{"formula": "HfZr2B6", "sg": "P6/mmm", "xc": "r2SCAN", "reflectance (450 nm) [%]": 50, "reflectance (550 nm) [%]": 52, "reflectance (633 nm) [%]": 53, "reflectance (650 nm) [%]": 54}
{"formula": "Sc3Mg2Al", "sg": "P4/mmm", "xc": "r2SCAN", "reflectance (450 nm) [%]": 57, "reflectance (550 nm) [%]": 58, "reflectance (633 nm) [%]": 57, "reflectance (650 nm) [%]": 57}
{"formula": "MgNi3B2", "sg": "P6422", "xc": "r2SCAN", "reflectance (450 nm) [%]": 43, "reflectance (550 nm) [%]": 51, "reflectance (633 nm) [%]": 58, "reflectance (650 nm) [%]": 58}
{"formula": "BaScPt2Zn", "sg": "I-4m2", "xc": "r2SCAN", "reflectance (450 nm) [%]": 40, "reflectance (550 nm) [%]": 39, "reflectance (633 nm) [%]": 53, "reflectance (650 nm) [%]": 54}
{"formula": "MgNi6Si6", "sg": "P6/mmm", "xc": "r2SCAN", "reflectance (450 nm) [%]": 43, "reflectance (550 nm) [%]": 45, "reflectance (633 nm) [%]": 53, "reflectance (650 nm) [%]": 54}
{"formula": "La5NiZn4", "sg": "P4/mmm", "xc": "r2SCAN", "reflectance (450 nm) [%]": 58, "reflectance (550 nm) [%]": 61, "reflectance (633 nm) [%]": 58, "reflectance (650 nm) [%]": 58}
{"formula": "BaPt3GaSi", "sg": "Cmcm", "xc": "r2SCAN", "reflectance (450 nm) [%]": 40, "reflectance (550 nm) [%]": 40, "reflectance (633 nm) [%]": 47, "reflectance (650 nm) [%]": 48}
{"formula": "ZrTa2NbB4", "sg": "Pmm2", "xc": "r2SCAN", "reflectance (450 nm) [%]": 44, "reflectance (550 nm) [%]": 47, "reflectance (633 nm) [%]": 52, "reflectance (650 nm) [%]": 53}